## Ba-Rh-Zn compound BaRhZn₂ [R3m, no. 160]
DFT (r2SCAN) results
bulk elastic modulus: 57 GPa

## Al₈P₂As₃Sb₃ [Cm, no. 8], V_As⁰ center (site 2 of 3), 32-atom cell, chemical potentials of the pure elements
r²SCAN+rVV10 results
E_f: 4.2 eV

## Y-Hf-Ga compound Y₂HfGa₂, thin film exposing the (100) face, slab thickness of about 14 Å, indexed in the ordered cell, Ga atoms nearest the surface replaced with In
DFT (r2SCAN) results
average DOS within approximately ±0.2 eV of the Fermi level: 0.927 states/eV per atom

## In₆Ga₂TeSe₇, Te_Ga⁰ center (next to 1 In, 1 Se and 2 Te) in a sheet, supercell of 32 atoms
HISS results
calculated maximum bandgap in the neighbourhood of the Fermi energy: 1.476 eV
calculated electronic gap between occupied and empty levels: 1.476 eV
total magnetization of the cell: 1 μB
largest single-site spin moment (m_max): 0.380 μB

## nickel indium tantalum oxide (Ni₂InTaO₆) [R3, no. 146], Se_O center (site 1 of 2), sublattice concentration 1/24
hybrid DFT (HSE06) results
calculated maximum bandgap in the neighbourhood of the Fermi energy: 3.453 eV
calculated electronic gap between occupied and empty levels: 3.453 eV
total magnetization of the cell: 0.000 μB
largest single-site spin moment (m_max): 1.736 μB

## Mo₄S₅SeTe₂ [Pm, no. 6], Liᵢ⁰ center, 24-atom cell, chemical potentials of the pure elements
DFT (LDA) results
remark: doubtful: it includes the strain energy of another functional's geometry
E_f: -1.1 eV

## niobium selenide (Nb₃Se₂) [I4/mmm, no. 139], 2D slab, layer count 1
DFT (r2SCAN) results
remark: doubtful: it includes the strain energy of another functional's geometry
formation energy: -0.7 eV atom⁻¹

## cesium tetrafluoroantimonate (100) surface [C2, no. 5], d_slab = 3.8 Å
r²SCAN+D3(BJ)-ATM results
surface energy: 0.2 J/m²

## manganese gold indium antimonide (MnAu₇In₂Sb₂) [I4/mmm, no. 139]
DFT (PBEsol) results
remark: not the ground state
average DOS within approximately ±0.4 eV of the Fermi level: 0.450 states/eV per atom
spin polarisation of the electronic states near the Fermi level: -12.65 %
largest single-site spin moment (m_max): 4.189 μB

## SrGaSiH [P3m1], (11-20) surface, 6.2 Å film
DFT (r2SCAN) results
film thickness measured between the outermost atomic centers: 6.471 Å

## silver chromium telluride (AgCrTe₂) [R-3m, no. 166], (11-20) face, d_slab = 3.9 Å
DFT (r2SCAN) results
net spin moment: 0.8 μB per atom

## Mg-Zn-In compound MgZnIn, thin film exposing the (11-20) face, approx. thickness 9 Å, Al instead of the outermost In
DFT (r2SCAN) results
average DOS within approximately ±0.2 eV of the Fermi level: 0.442 states/eV per atom